| Formula | Space group | Case | Theory | Remark | Result |
|---|---|---|---|---|---|
| Zn3CoS4 | I-42m | temperature: 300, mass of: S, mass: 40.0 | Boltzmann equation in r²SCAN, with S's mass set to 40 | without scattering by spins | orientation-averaged phonon thermal conductivity at 300 K from the Boltzmann transport equation using r²SCAN and a modified mass for one element 35.84 W m⁻¹ K⁻¹; largest principal value of the r2SCAN BTE lattice thermal conductivity tensor at 300 K with the mass of one element artificially altered 36.13 W m⁻¹ K⁻¹; lowest directional κL at 300 K (r2SCAN, phonon BTE, mass of one element altered) 35.26 W m⁻¹ K⁻¹; κ_lat anisotropy ratio (max/min) at 300 K from the r2SCAN phonon BTE with mass substitution on a single element 1.02; isotopically pure average lattice thermal conductivity at 300 K (r2SCAN, BTE, one element's mass changed) 38.04 W m⁻¹ K⁻¹; κph,a (300 K, r2SCAN BTE, modified mass for one atomic species) 36.13 W m⁻¹ K⁻¹ |
| Ta9Co8CuGa2Ge7 | I-4m2 | temperature: 300, mass of: Ta, mass: 65.0 | Boltzmann equation in r²SCAN, with Ta's mass set to 65 | - | orientation-averaged phonon thermal conductivity at 300 K from the Boltzmann transport equation using r²SCAN and a modified mass for one element 23.07 W m⁻¹ K⁻¹; isotopically pure average lattice thermal conductivity at 300 K (r2SCAN, BTE, one element's mass changed) 24.63 W m⁻¹ K⁻¹; mean relative phonon linewidth at 300 K (BTE, r2SCAN, one element's mass changed) 0.37 %; Γ_4ph/Γ_total of heat-carrying phonons at 300 K (r2SCAN, BTE, mass of one element changed) 3.2 %; mean free path Λ50 at which the normalized cumulative κ_lat reaches 0.5 (r²SCAN BTE, one element's mass modified, T = 300 K) 50.5 nm |
| AcN | P63mc | temperature: 300, mass of: N, mass: 75.0 | Boltzmann equation in r²SCAN, with N's mass set to 75 | - | orientation-averaged phonon thermal conductivity at 300 K from the Boltzmann transport equation using r²SCAN and a modified mass for one element 9.89 W m⁻¹ K⁻¹; largest principal value of the r2SCAN BTE lattice thermal conductivity tensor at 300 K with the mass of one element artificially altered 11.68 W m⁻¹ K⁻¹; lowest directional κL at 300 K (r2SCAN, phonon BTE, mass of one element altered) 8.99 W m⁻¹ K⁻¹; κ_lat anisotropy ratio (max/min) at 300 K from the r2SCAN phonon BTE with mass substitution on a single element 1.30; isotopically pure average lattice thermal conductivity at 300 K (r2SCAN, BTE, one element's mass changed) 9.89 W m⁻¹ K⁻¹; mean relative phonon linewidth at 300 K (BTE, r2SCAN, one element's mass changed) 1.20 % |
| tin silicide SnSi | F-43m | temperature: 300, mass of: Si, mass: 72.6 | Boltzmann equation in r²SCAN+rVV10, with Si's mass set to 72.6 | - | orientation-averaged phonon thermal conductivity at 300 K from the Boltzmann transport equation using r²SCAN and a modified mass for one element 50.57 W m⁻¹ K⁻¹; largest principal value of the r2SCAN BTE lattice thermal conductivity tensor at 300 K with the mass of one element artificially altered 50.57 W m⁻¹ K⁻¹; lowest directional κL at 300 K (r2SCAN, phonon BTE, mass of one element altered) 50.57 W m⁻¹ K⁻¹; κ_lat anisotropy ratio (max/min) at 300 K from the r2SCAN phonon BTE with mass substitution on a single element 1.00; isotopically pure average lattice thermal conductivity at 300 K (r2SCAN, BTE, one element's mass changed) 54.37 W m⁻¹ K⁻¹; mean relative phonon linewidth at 300 K (BTE, r2SCAN, one element's mass changed) 0.44 % |
| chalcopyrite zinc germanium dinitride | - | temperature: 300, mass of: N, mass: 3.5 | Boltzmann equation in r²SCAN, with N's mass set to 3.5 | - | orientation-averaged phonon thermal conductivity at 300 K from the Boltzmann transport equation using r²SCAN and a modified mass for one element 79.65 W m⁻¹ K⁻¹; largest principal value of the r2SCAN BTE lattice thermal conductivity tensor at 300 K with the mass of one element artificially altered 88.09 W m⁻¹ K⁻¹; lowest directional κL at 300 K (r2SCAN, phonon BTE, mass of one element altered) 75.42 W m⁻¹ K⁻¹; κ_lat anisotropy ratio (max/min) at 300 K from the r2SCAN phonon BTE with mass substitution on a single element 1.17; isotopically pure average lattice thermal conductivity at 300 K (r2SCAN, BTE, one element's mass changed) 95.96 W m⁻¹ K⁻¹; mean relative phonon linewidth at 300 K (BTE, r2SCAN, one element's mass changed) 0.35 % |
| magnesium zinc sulfide MgZn3S4 | P-43m | temperature: 300, mass of: Mg, mass: 9.0 | Boltzmann equation in r²SCAN, with Mg's mass set to 9 | - | orientation-averaged phonon thermal conductivity at 300 K from the Boltzmann transport equation using r²SCAN and a modified mass for one element 17.06 W m⁻¹ K⁻¹; largest principal value of the r2SCAN BTE lattice thermal conductivity tensor at 300 K with the mass of one element artificially altered 17.06 W m⁻¹ K⁻¹; lowest directional κL at 300 K (r2SCAN, phonon BTE, mass of one element altered) 17.06 W m⁻¹ K⁻¹; κ_lat anisotropy ratio (max/min) at 300 K from the r2SCAN phonon BTE with mass substitution on a single element 1.00; isotopically pure average lattice thermal conductivity at 300 K (r2SCAN, BTE, one element's mass changed) 17.88 W m⁻¹ K⁻¹; mean relative phonon linewidth at 300 K (BTE, r2SCAN, one element's mass changed) 1.16 % |
| ZrTiRu2Ir2Al2 | P-4m2 | temperature: 300, mass of: Ir, mass: 102.9 | Boltzmann equation in r²SCAN, with Ir's mass set to 102.9 | - | orientation-averaged phonon thermal conductivity at 300 K from the Boltzmann transport equation using r²SCAN and a modified mass for one element 22.25 W m⁻¹ K⁻¹; largest principal value of the r2SCAN BTE lattice thermal conductivity tensor at 300 K with the mass of one element artificially altered 22.47 W m⁻¹ K⁻¹; lowest directional κL at 300 K (r2SCAN, phonon BTE, mass of one element altered) 22.15 W m⁻¹ K⁻¹; κ_lat anisotropy ratio (max/min) at 300 K from the r2SCAN phonon BTE with mass substitution on a single element 1.01; isotopically pure average lattice thermal conductivity at 300 K (r2SCAN, BTE, one element's mass changed) 24.51 W m⁻¹ K⁻¹; mean relative phonon linewidth at 300 K (BTE, r2SCAN, one element's mass changed) 0.30 % |
| InAl(BO3)2 | R-3 | temperature: 300, mass of: Al, mass: 114.8 | Boltzmann equation in r²SCAN, with Al's mass set to 114.8 | - | orientation-averaged phonon thermal conductivity at 300 K from the Boltzmann transport equation using r²SCAN and a modified mass for one element 17.77 W m⁻¹ K⁻¹; largest principal value of the r2SCAN BTE lattice thermal conductivity tensor at 300 K with the mass of one element artificially altered 18.29 W m⁻¹ K⁻¹; lowest directional κL at 300 K (r2SCAN, phonon BTE, mass of one element altered) 16.71 W m⁻¹ K⁻¹; κ_lat anisotropy ratio (max/min) at 300 K from the r2SCAN phonon BTE with mass substitution on a single element 1.09; isotopically pure average lattice thermal conductivity at 300 K (r2SCAN, BTE, one element's mass changed) 17.93 W m⁻¹ K⁻¹; mean relative phonon linewidth at 300 K (BTE, r2SCAN, one element's mass changed) 0.94 % |